First-principles data

| Crystal | Symmetry | Case | Functional | Remark | Result |
|---|---|---|---|---|---|
| A15 Ti3Hg | Pm-3n | - | LDA | - | density of states within about 0.2 eV of the Fermi level 0.898 states/eV per atom |
| trigonal In$_3$N$_2$P | P3m1 | +3% strain applied along the [11$\bar{2}$0] axis | PBEsol | - | lowest optical phonon at the zone centre (negative if imaginary) 33.82 cm⁻¹ |
| rhombohedral Mg$_2$SrSb$_2$O$_8$ | R$\bar{3}$ | - | PBEsol | - | elastic Debye temperature 338.5 K |
| BiTaS4 | I41/a | - | PBEsol | - | lowest optical phonon at the zone centre (negative if imaginary) 28.61 cm⁻¹ |
| tetragonal Cu$_2$Ti | P4/nmm | - | r2SCAN+rVV10 | - | volume 13 Å³/atom |
| cubic NiTi$_3$ | Pm$\bar{3}$n | - | PBEsol | without LO-TO splitting | highest zone-center phonon 299 cm-1 |
| Pb2HfO4 | P42/mbc | on the lattice of Sn2HfO4 | N12 | - | calculated smallest direct gap 2.369 eV |
| InAl3PAs3 | Pmm2 | at 2 GPa | HSE12s | - | calculated band gap 1.8 eV |
| hexagonal ZnS | - | +0.75% strain applied along the [1$\bar{1}$00] axis | r²SCAN | - | mean transverse strain -0.217 % |
| monoclinic TiHfSe$_2$Te$_2$ | Pm | - | r2SCAN+D3(BJ) | - | mean distance from the Ti site to its 6 nearest neighbours 2.682 Å |
| hexagonal MgO | P6$_3$mc | keeping the ZnO lattice | PET-OMat-S (machine-learned potential) | - | lowest optical phonon at the zone centre (negative if imaginary) 50.39 cm⁻¹ |
| tetragonal AgK$_2$SbO$_4$ | I$\bar{4}$ | - | DSH | - | calculated smallest direct gap 4.302 eV |
| monoclinic AlAuS$_2$ | C2/c | - | SCAN | doubtful: it includes the strain energy of another functional's geometry | formation energy -0.9 eV/atom |
| cubic perovskite CsMgCl3 | Pm-3m | at 1 GPa | BLYP | - | volume 27 Å³/atom |
| Ga2AlInP4 | Amm2 | - | GFN1-xTB (tight binding) | - | lowest optical phonon at the zone centre (negative if imaginary) 56.46 cm⁻¹ |
| trigonal AlInLaGe$_2$ | P3m1 | - | PET-OMAD-S (machine-learned potential) | - | shear modulus (Hill average) 26.44 GPa; Young's modulus (Hill average) 69.56 GPa; elastic constant C11 92.39 GPa; elastic constant C12 46.32 GPa; elastic constant C13 48.16 GPa; elastic constant C33 96.10 GPa |